{"compound": "Mg2ZnCdO4", "space_group": "P1", "system": "P1 order", "method": "SCAN", "remark": "doubtful: it includes the strain energy of another functional's geometry", "formation energy per atom [eV atom⁻¹]": -2.18}
{"compound": "BeSn2ZnTe4", "space_group": "C2/m", "system": "-1% biaxial strain in the (001) plane", "method": "DFT (PBEsol)", "d_max from Be to its first coordination shell [Å]": 2.723, "strain perpendicular to the (001) plane [%]": 0.912}
{"compound": "dicalcium nitride", "space_group": "#166", "method": "r2SCAN+D3(BJ)", "lattice parameter a [Å]": 3.572, "unit-cell parameter c [Å]": 19.06, "crystal density [g/cm³]": 2.228, "mean nearest-neighbour (NN) spacing [Å]": 2.409, "measured": "a = 3.638 Å (anti-CdCl2 type)"}
{"compound": "Ta₂Nb₂MoP₅", "space_group": "#187", "system": "-0.75% uniaxial strain parallel to [112̄0]", "method": "DFT (r2SCAN)", "mean transverse normal strain [%]": 0.185}
{"compound": "Li₆PO₅I", "space_group": "#216", "system": "biaxial ε∥ = +2%, (001) plane", "method": "hybrid DFT (HSE06)", "average volume per atom [Å³/atom]": 11.7}
{"compound": "Zr₆CuZn", "space_group": "#200", "method": "PET-OMat-S (machine-learned potential)", "compression modulus [GPa]": 94}
{"compound": "V₁₂PbAs₃", "space_group": "#202", "system": "fixed V₁₂GeAs₃ cell", "method": "DFT (r2SCAN)", "DOS within ~0.4 eV of EF [states/eV per atom]": 0.774}
{"compound": "Sc₆TeSe", "space_group": "#38", "system": "biaxial ε∥ = +3%, (001) plane", "method": "DFT (r2SCAN)", "lattice parameter a [Å]": 9.014, "cell parameter along the b axis [Å]": 3.795, "unit-cell parameter c [Å]": 10.95, "crystal density [g/cm³]": 4.221, "mean nearest-neighbour (NN) spacing [Å]": 2.888, "min. Sc–1NN distance [Å]": 2.817}
{"compound": "Na₂HgMnCl₆", "space_group": "#146", "method": "DFT (r2SCAN)", "remark": "doubtful: it includes the strain energy of another functional's geometry", "formation energy per atom [eV atom⁻¹]": -1.54}
{"compound": "WSTe", "space_group": "#10", "method": "rVV10", "average volume per atom [Å³/atom]": 22.1}
{"compound": "W₂Mo₂Ni", "space_group": "#1", "method": "PET-OMat-S (machine-learned potential)", "average volume per atom [Å³/atom]": 15.1}
{"compound": "rhombohedral aluminum carbide", "space_group": "#166", "system": "[11̄00]–[112̄0] shear strain: +1.2%", "method": "PET-OMAD-S (machine-learned potential)", "strain-induced change in total energy [meV/atom]": 0.457, "shearing stress (τ) [GPa]": 1.065}